- In₂Sb₂Se₃Te₃ [Cm], two-dimensional crystal, 2-layer-thick film: PBE+D3(BJ) average distance from each atom to its closest neighbor 2.817 Å, geometric thickness (center to center of the outermost atoms) 16.79 Å, average interlayer distance d 9.644 Å
- Ga₃Te₂Se [Cm], two-dimensional crystal, layer number N = 1: PBE+D3(BJ) average distance from each atom to its closest neighbor 2.525 Å, geometric thickness (center to center of the outermost atoms) 5.353 Å, cell length a 3.998 Å, cell length b 23.08 Å
- zinc(II) oxide, (101̄0)-oriented slab, thickness ~11 Å, Cd replacing the outermost Zn atoms: DFT (PBE) average distance from each atom to its closest neighbor 1.997 Å, geometric thickness (center to center of the outermost atoms) 9.770 Å, dNN between a substituted site and the rest of the film 2.097 Å
- Ga₃Al₂As₄Sb(010) [Imm2], 8.3 Å slab: DFT (PBE) average distance from each atom to its closest neighbor 2.488 Å, geometric slab thickness excluding atomic radii 7.014 Å, separation of the closest pair of atoms 2.451 Å
- tantala(010) [Cmmm], 6.5 Å slab: DFT (PBEsol) average distance from each atom to its closest neighbor 1.926 Å, geometric slab thickness excluding atomic radii 4.527 Å, separation of the closest pair of atoms 1.879 Å
- LiAu3 [Pm-3m], (111) surface, 4.6 Å film: DFT (PBEsol) average distance from each atom to its closest neighbor 2.794 Å, geometric slab thickness excluding atomic radii 2.393 Å, separation of the closest pair of atoms 2.787 Å
- Ti₃MoN₂(010) [Imm2], 4.1 Å slab: r2SCAN meta-GGA average distance from each atom to its closest neighbor 2.012 Å, geometric slab thickness excluding atomic radii 2.519 Å, separation of the closest pair of atoms 1.973 Å
- fluorite-type strontium fluoride(111), 13.5 Å slab: DFT (PBE) average distance from each atom to its closest neighbor 2.524 Å, geometric slab thickness excluding atomic radii 11.79 Å, separation of the closest pair of atoms 2.516 Å
- 2H-LiNbS₂(112̄0), 5.0 Å slab: DFT (PBEsol) average distance from each atom to its closest neighbor 2.409 Å, geometric slab thickness excluding atomic radii 3.646 Å, separation of the closest pair of atoms 2.335 Å
- tantalum mononitride, (112̄0)-oriented slab, thickness ~7 Å, Nb replacing the outermost Ta atoms: DFT-LDA average distance from each atom to its closest neighbor 2.123 Å, geometric thickness (center to center of the outermost atoms) 5.678 Å, dNN between a substituted site and the rest of the film 2.044 Å
- ZrNiAl(101̄0) [P6̄2m], 5.9 Å slab: DFT (PBEsol) average distance from each atom to its closest neighbor 2.513 Å, geometric slab thickness excluding atomic radii 4.500 Å, separation of the closest pair of atoms 2.400 Å
- WP [I41md], (110) surface, 4.5 Å film: DFT (PBEsol) average distance from each atom to its closest neighbor 2.418 Å, geometric slab thickness excluding atomic radii 3.673 Å, separation of the closest pair of atoms 2.375 Å
- Ti3Pt2NiGe3 [I-4m2], (100) surface, 8.3 Å film: DFT (PBE) average distance from each atom to its closest neighbor 2.471 Å, geometric slab thickness excluding atomic radii 6.318 Å, separation of the closest pair of atoms 2.344 Å
- Fe₄Co(001) [I4/mmm], 7.1 Å slab: DFT (PBE) average distance from each atom to its closest neighbor 2.448 Å, geometric slab thickness excluding atomic radii 5.641 Å, separation of the closest pair of atoms 2.445 Å
- CuGaI4 [C2/m], sheet, 1 layer: PBE+D3(BJ) average distance from each atom to its closest neighbor 2.802 Å, geometric thickness (center to center of the outermost atoms) 3.405 Å, cell length a 3.996 Å, cell length b 6.901 Å
- TiTaSi4 [F222], (110) surface, 8.3 Å film: DFT (PBE) average distance from each atom to its closest neighbor 2.526 Å, geometric slab thickness excluding atomic radii 7.312 Å, separation of the closest pair of atoms 2.488 Å